DFT results

Compound, System, Method, Remark, Result
amorphous indium gallium zinc oxide with an atomic ratio of In:Ga:Zn = 1:3:6, "In atom (bonded to 5 O; 3.75 Å from the defect) at an O vacancy (charge 0; the missing O was bonded to 1 Ga and 3 Zn; nearest metals Ga at 1.6 Å, Zn at 1.7 Å, Zn at 1.8 Å, Zn at 2.7 Å and Zn at 3.0 Å)", DFT (r2SCAN), not checked against measurements; a learned potential made the glass; with the core hole its sign may differ, initial-state In 1s binding-energy shift (relative to its element's mean in the defect-free film) 0.38 eV; initial-state In 1s binding-energy shift (relative to the same atom without the defect) 0.00 eV
amorphous In-Ga-Zn oxide (In:Ga:Zn = 3:2:1), "In atom (bonded to 5 O; to 6 O without the defect; 3.15 Å from the defect) at an O vacancy holding two H (charge +2; as one H on metal and a hydroxyl; the missing O was bonded to 2 In, 1 Ga and 1 Zn; nearest metals Zn at 1.8 Å, Ga at 1.9 Å, In at 2.8 Å, In at 2.8 Å and In at 3.2 Å)", DFT (r2SCAN), "not checked against measurements; a learned potential made the glass; without the cell's charged background, about 0.2 eV higher per unit of positive charge; with the core hole its sign may differ", initial-state In 1s binding-energy shift (relative to its element's mean in the defect-free film) 0.69 eV; initial-state In 1s binding-energy shift (relative to the same atom without the defect) 0.10 eV
amorphous ternary oxide containing indium and gallium in a mole ratio of 2 to 1, "In atom (bonded to 5 O; 2.89 Å from the defect) at interstitial H (charge -1; as a hydroxyl; nearest metals In at 2.8 Å, In at 2.9 Å, Ga at 2.9 Å, In at 3.0 Å and In at 3.1 Å)", DFT (r2SCAN), "not checked against measurements; a learned potential made the glass; metals trap two of the electrons, and in HSE06 such forms are almost never as stable as charge +1; includes a lasting rearrangement of the glass; without the cell's charged background, about 0.2 eV higher per unit of positive charge; with the core hole its sign may differ", initial-state In 1s binding-energy shift (relative to its element's mean in the defect-free film) 0.22 eV; initial-state In 1s binding-energy shift (relative to the same atom without the defect) 0.18 eV
amorphous ternary oxide containing indium and gallium in a mole ratio of 1 to 2, "In atom (bonded to 6 O; 3.32 Å from the defect) at an O vacancy (charge +2; the missing O was bonded to 1 In and 2 Ga; nearest metals Ga at 1.8 Å, In at 2.1 Å, Ga at 2.6 Å, Ga at 3.2 Å and In at 3.3 Å)", DFT (r2SCAN), "not checked against measurements; a learned potential made the glass; includes a lasting rearrangement of the glass; without the cell's charged background, about 0.2 eV higher per unit of positive charge; with the core hole its sign may differ", initial-state In 1s binding-energy shift (relative to its element's mean in the defect-free film) -0.04 eV; initial-state In 1s binding-energy shift (relative to the same atom without the defect) 0.00 eV
amorphous indium gallium zinc oxide with an atomic ratio of In:Ga:Zn = 5:1:3, "In atom (bonded to 5 O; 3.29 Å from the defect) at interstitial H (charge -1; as a hydroxyl; nearest metals Zn at 2.6 Å, Zn at 2.6 Å, In at 2.6 Å, In at 2.6 Å and Ga at 2.7 Å)", DFT (r2SCAN), "not checked against measurements; a learned potential made the glass; metals trap two of the electrons, and in HSE06 such forms are almost never as stable as charge +1; includes a lasting rearrangement of the glass; without the cell's charged background, about 0.2 eV higher per unit of positive charge; with the core hole its sign may differ", initial-state In 1s binding-energy shift (relative to its element's mean in the defect-free film) -0.12 eV; initial-state In 1s binding-energy shift (relative to the same atom without the defect) -0.10 eV
amorphous In-Zn oxide (In:Zn = 1:2), "In atom (bonded to 6 O; 3.57 Å from the defect) at an O vacancy holding two H (charge +2; as one H on metal and a hydroxyl; the missing O was bonded to 2 In and 2 Zn; nearest metals Zn at 1.9 Å, In at 2.4 Å, Zn at 2.7 Å, In at 2.7 Å and Zn at 3.1 Å)", DFT (r2SCAN), "not checked against measurements; a learned potential made the glass; without the cell's charged background, about 0.2 eV higher per unit of positive charge; with the core hole its sign may differ", initial-state In 1s binding-energy shift (relative to its element's mean in the defect-free film) -0.24 eV; initial-state In 1s binding-energy shift (relative to the same atom without the defect) 0.08 eV
amorphous indium gallium zinc oxide with an atomic ratio of In:Ga:Zn = 3:1:1, "In atom (neighbours O at 2.10, 2.14, 2.17, 2.19, 2.35 and 2.43 Å; nearest metal Ga at 2.87 Å; 2.62 Å from the defect) at interstitial H (charge +1; as a hydroxyl; nearest metals Zn at 2.3 Å, In at 2.6 Å, In at 2.6 Å, In at 2.6 Å and In at 3.0 Å)", DFT (r2SCAN), "not checked against measurements; a learned potential made the glass; the structure isn't a minimum in HSE06; includes a lasting rearrangement of the glass; without the cell's charged background, about 0.2 eV higher per unit of positive charge; with the core hole its sign may differ", initial-state In 1s binding-energy shift (relative to its element's mean in the defect-free film) 0.70 eV; initial-state In 1s binding-energy shift (relative to the same atom without the defect) 0.59 eV
amorphous InGaZnO4 (cooled at 270 K/ps), "In atom (bonded to 6 O; 2.21 Å from the defect) at an O vacancy with one H 4.0 Å away (charge +1; as H on metal; the missing O was bonded to 1 In and 2 Zn; the metals nearest to the vacant site are Zn at 1.8 Å, In at 2.2 Å, Zn at 2.3 Å, In at 2.8 Å and Ga at 3.1 Å)", DFT (r2SCAN), "not checked against measurements; a learned potential made the glass; includes a lasting rearrangement of the glass; without the cell's charged background, about 0.2 eV higher per unit of positive charge; with the core hole its sign may differ", initial-state In 1s binding-energy shift (relative to its element's mean in the defect-free film) 0.51 eV; initial-state In 1s binding-energy shift (relative to the same atom without the defect) 0.56 eV
amorphous indium gallium zinc oxide with an atomic ratio of In:Ga:Zn = 2:1:3, "In atom (with a share of the trapped electrons; neighbours O at 2.07 and 2.07 Å; nearest metal Zn at 2.67 Å; 3.11 Å from the defect) at interstitial H (charge -1; as a hydroxyl; nearest metals Ga at 2.3 Å, In at 2.7 Å, Zn at 2.7 Å, In at 2.9 Å and In at 3.0 Å)", DFT (r2SCAN), "not checked against measurements; a learned potential made the glass; the structure isn't a minimum in HSE06; it may ionize in a larger cell; metals trap two of the electrons, and in HSE06 such forms are almost never as stable as charge +1; without the cell's charged background, about 0.2 eV higher per unit of positive charge; with the core hole its sign may differ", initial-state In 1s binding-energy shift (relative to its element's mean in the defect-free film) 0.26 eV; initial-state In 1s binding-energy shift (relative to the same atom without the defect) 0.14 eV
amorphous indium gallium zinc oxide with an atomic ratio of In:Ga:Zn = 5:1:6, "In atom (bonded to 4 O; to 5 O without the defect; 2.41 Å from the defect) at an O vacancy holding one H (charge +1; as H on metal; the missing O was bonded to 3 In and 1 Zn; nearest metals Zn at 2.0 Å, In at 2.3 Å, In at 2.4 Å, In at 2.8 Å and In at 2.8 Å)", DFT (r2SCAN), "not checked against measurements; a learned potential made the glass; without the cell's charged background, about 0.2 eV higher per unit of positive charge; with the core hole its sign may differ", initial-state In 1s binding-energy shift (relative to its element's mean in the defect-free film) 0.27 eV; initial-state In 1s binding-energy shift (relative to the same atom without the defect) 0.31 eV
amorphous ternary oxide containing indium and gallium in a mole ratio of 1 to 1, "In atom (bonded to 6 O; 3.98 Å from the defect) at an O vacancy holding two H (charge +2; as one H on metal and a hydroxyl; the missing O was bonded to 3 Ga; nearest metals Ga at 1.9 Å, Ga at 2.0 Å, Ga at 2.4 Å, In at 3.3 Å and Ga at 3.3 Å)", DFT (r2SCAN), "not checked against measurements; a learned potential made the glass; without the cell's charged background, about 0.2 eV higher per unit of positive charge; with the core hole its sign may differ", initial-state In 1s binding-energy shift (relative to its element's mean in the defect-free film) -0.10 eV; initial-state In 1s binding-energy shift (relative to the same atom without the defect) 0.18 eV
amorphous indium gallium zinc oxide with an atomic ratio of In:Ga:Zn = 10:1:1, "In atom (bonded to 5 O; 3.32 Å from the defect) at interstitial H (charge -1; as H on metal; nearest metals Ga at 1.6 Å, In at 2.9 Å, In at 3.1 Å, Zn at 3.2 Å and In at 3.3 Å)", DFT (r2SCAN), "not checked against measurements; a learned potential made the glass; the structure isn't a minimum in HSE06; usually not the lowest form at this charge; without the cell's charged background, about 0.2 eV higher per unit of positive charge; with the core hole its sign may differ", initial-state In 1s binding-energy shift (relative to its element's mean in the defect-free film) 0.26 eV; initial-state In 1s binding-energy shift (relative to the same atom without the defect) 0.07 eV
amorphous ternary oxide containing indium and zinc in a mole ratio of 1 to 1, "In atom (bonded to 6 O; to 5 O without the defect; 3.94 Å from the defect) at interstitial H (charge -1; as a hydroxyl; nearest metals In at 2.6 Å, In at 2.7 Å, In at 3.2 Å, In at 3.2 Å and In at 3.4 Å)", DFT (r2SCAN), "not checked against measurements; a learned potential made the glass; it may ionize in a larger cell; metals trap two of the electrons, and in HSE06 such forms are almost never as stable as charge +1; without the cell's charged background, about 0.2 eV higher per unit of positive charge; with the core hole its sign may differ", initial-state In 1s binding-energy shift (relative to its element's mean in the defect-free film) -0.44 eV; initial-state In 1s binding-energy shift (relative to the same atom without the defect) -0.58 eV
amorphous In-Ga-Zn oxide (In:Ga:Zn = 2:1:2), "In atom (bonded to 6 O; 3.06 Å from the defect) at interstitial H (charge -1; as a hydroxyl; nearest metals Zn at 2.5 Å, In at 2.8 Å, In at 3.0 Å, In at 3.1 Å and Zn at 3.2 Å)", DFT (r2SCAN), "not checked against measurements; a learned potential made the glass; metals trap two of the electrons, and in HSE06 such forms are almost never as stable as charge +1; without the cell's charged background, about 0.2 eV higher per unit of positive charge; with the core hole its sign may differ", initial-state In 1s binding-energy shift (relative to its element's mean in the defect-free film) 0.27 eV; initial-state In 1s binding-energy shift (relative to the same atom without the defect) -0.01 eV
amorphous ternary oxide containing indium and zinc in a mole ratio of 1 to 3, "In atom (bonded to 5 O; to 6 O without the defect; 2.70 Å from the defect) at an O vacancy holding one H (charge -1; as H on metal; the missing O was bonded to 3 In and 1 Zn; nearest metals In at 1.6 Å, In at 2.0 Å, Zn at 2.3 Å, In at 2.7 Å and In at 3.6 Å)", DFT (r2SCAN), "not checked against measurements; a learned potential made the glass; it may ionize in a larger cell; metals trap two of the electrons, and in HSE06 such forms are almost never as stable as charge +1; without the cell's charged background, about 0.2 eV higher per unit of positive charge; with the core hole its sign may differ", initial-state In 1s binding-energy shift (relative to its element's mean in the defect-free film) 0.00 eV; initial-state In 1s binding-energy shift (relative to the same atom without the defect) 0.01 eV
amorphous In-Ga oxide (In:Ga = 3:1), "In atom (bonded to 5 O; 2.52 Å from the defect) at interstitial H (charge -1; as a hydroxyl; nearest metals In at 2.5 Å, In at 2.5 Å, In at 2.8 Å, In at 3.0 Å and In at 3.3 Å)", DFT (r2SCAN), "not checked against measurements; a learned potential made the glass; it may ionize in a larger cell; metals trap two of the electrons, and in HSE06 such forms are almost never as stable as charge +1; includes a lasting rearrangement of the glass; without the cell's charged background, about 0.2 eV higher per unit of positive charge; with the core hole its sign may differ", initial-state In 1s binding-energy shift (relative to its element's mean in the defect-free film) 0.15 eV; initial-state In 1s binding-energy shift (relative to the same atom without the defect) -0.11 eV
amorphous ternary oxide containing indium and zinc in a mole ratio of 2 to 1, "In atom (bonded to 6 O; 3.90 Å from the defect) at interstitial H (charge -1; as H on metal; nearest metals In at 1.8 Å, In at 2.1 Å, In at 2.4 Å, Zn at 3.0 Å and Zn at 3.1 Å)", DFT (r2SCAN), "not checked against measurements; a learned potential made the glass; usually not the lowest form at this charge; without the cell's charged background, about 0.2 eV higher per unit of positive charge; with the core hole its sign may differ", initial-state In 1s binding-energy shift (relative to its element's mean in the defect-free film) 0.15 eV; initial-state In 1s binding-energy shift (relative to the same atom without the defect) -0.08 eV
amorphous indium gallium zinc oxide with an atomic ratio of In:Ga:Zn = 2:3:1, "In atom (neighbours O at 2.13, 2.18, 2.22, 2.25 and 2.41 Å; H at 1.90 Å; nearest metal Zn at 3.20 Å; 1.9 Å from the defect) at interstitial H (charge -1; as H on metal; nearest metals In at 1.9 Å, In at 2.0 Å, Ga at 3.0 Å, Ga at 3.2 Å and In at 3.4 Å)", DFT (r2SCAN), "not checked against measurements; a learned potential made the glass; the structure isn't a minimum in HSE06; usually not the lowest form at this charge; without the cell's charged background, about 0.2 eV higher per unit of positive charge; with the core hole its sign may differ", initial-state In 1s binding-energy shift (relative to its element's mean in the defect-free film) 0.25 eV; initial-state In 1s binding-energy shift (relative to the same atom without the defect) -0.14 eV
amorphous indium gallium zinc oxide with an atomic ratio of In:Ga:Zn = 3:1:2, "In atom (bonded to 6 O; 2.83 Å from the defect) at interstitial H (charge -1; as H on metal; nearest metals Zn at 1.7 Å, In at 1.8 Å, In at 2.8 Å, In at 2.8 Å and Ga at 3.4 Å)", DFT (r2SCAN), "not checked against measurements; a learned potential made the glass; usually not the lowest form at this charge; without the cell's charged background, about 0.2 eV higher per unit of positive charge; with the core hole its sign may differ", initial-state In 1s binding-energy shift (relative to its element's mean in the defect-free film) 0.13 eV; initial-state In 1s binding-energy shift (relative to the same atom without the defect) 0.01 eV
amorphous indium gallium zinc oxide with an atomic ratio of In:Ga:Zn = 1:2:1, "In atom (bonded to 6 O; 3.47 Å from the defect) at interstitial H (charge -1; as a hydroxyl; nearest metals Ga at 2.3 Å, Ga at 2.4 Å, In at 2.5 Å, Ga at 2.6 Å and In at 2.9 Å)", DFT (r2SCAN), "not checked against measurements; a learned potential made the glass; metals trap two of the electrons, and in HSE06 such forms are almost never as stable as charge +1; includes a lasting rearrangement of the glass; without the cell's charged background, about 0.2 eV higher per unit of positive charge; with the core hole its sign may differ", initial-state In 1s binding-energy shift (relative to its element's mean in the defect-free film) 0.13 eV; initial-state In 1s binding-energy shift (relative to the same atom without the defect) -0.04 eV
amorphous In-Ga-Zn oxide (In:Ga:Zn = 1:3:2), "In atom (bonded to 6 O; to 5 O without the defect; 2.98 Å from the defect) at an O vacancy (charge +2; the missing O was bonded to 2 In and 1 Ga; nearest metals In at 2.2 Å, Ga at 2.8 Å, In at 3.0 Å, Zn at 3.2 Å and Ga at 3.3 Å)", DFT (r2SCAN), "not checked against measurements; a learned potential made the glass; without the cell's charged background, about 0.2 eV higher per unit of positive charge; with the core hole its sign may differ", initial-state In 1s binding-energy shift (relative to its element's mean in the defect-free film) 0.43 eV; initial-state In 1s binding-energy shift (relative to the same atom without the defect) 0.62 eV
In₂O₃ (amorphous), "In atom (bonded to 5 O; 2.90 Å from the defect) at interstitial H (charge +1; as a hydroxyl; nearest metals In at 2.4 Å, In at 2.6 Å, In at 2.7 Å, In at 2.9 Å and In at 3.0 Å)", DFT (r2SCAN), "not checked against measurements; a learned potential made the glass; without the cell's charged background, about 0.2 eV higher per unit of positive charge; with the core hole its sign may differ", initial-state In 1s binding-energy shift (relative to its element's mean in the defect-free film) 0.57 eV; initial-state In 1s binding-energy shift (relative to the same atom without the defect) 0.03 eV
amorphous ternary oxide containing indium and zinc in a mole ratio of 5 to 1, "In atom (bonded to 6 O; 3.82 Å from the defect) at interstitial H (charge -1; as H on metal; nearest metals In at 1.8 Å, Zn at 1.9 Å, In at 2.8 Å, Zn at 2.9 Å and In at 2.9 Å)", DFT (r2SCAN), "not checked against measurements; a learned potential made the glass; usually not the lowest form at this charge; without the cell's charged background, about 0.2 eV higher per unit of positive charge; with the core hole its sign may differ", initial-state In 1s binding-energy shift (relative to its element's mean in the defect-free film) -0.32 eV; initial-state In 1s binding-energy shift (relative to the same atom without the defect) -0.27 eV
amorphous ternary oxide containing indium and gallium in a mole ratio of 1 to 5, "In atom (bonded to 4 O; to 5 O without the defect; 3.70 Å from the defect) at an O vacancy with two H 4.0 and 5.8 Å away (charge +2; as one H on metal and a hydroxyl; the missing O was bonded to 3 Ga; the metals nearest to the vacant site are Ga at 2.1 Å, Ga at 2.2 Å, Ga at 2.6 Å, Ga at 2.8 Å and Ga at 3.0 Å)", DFT (r2SCAN), "not checked against measurements; a learned potential made the glass; includes a lasting rearrangement of the glass; without the cell's charged background, about 0.2 eV higher per unit of positive charge; with the core hole its sign may differ", initial-state In 1s binding-energy shift (relative to its element's mean in the defect-free film) 0.59 eV; initial-state In 1s binding-energy shift (relative to the same atom without the defect) 0.08 eV
amorphous ternary oxide containing indium and zinc in a mole ratio of 1 to 5, "In atom (neighbours O at 2.06, 2.09, 2.20, 2.25, 2.30 and 2.31 Å; nearest metal Zn at 2.85 Å), pristine structure from quench run 3", DFT (r2SCAN), not checked against measurements; a learned potential made the glass, initial-state In 1s binding-energy shift (relative to its element's mean in the defect-free film) -0.34 eV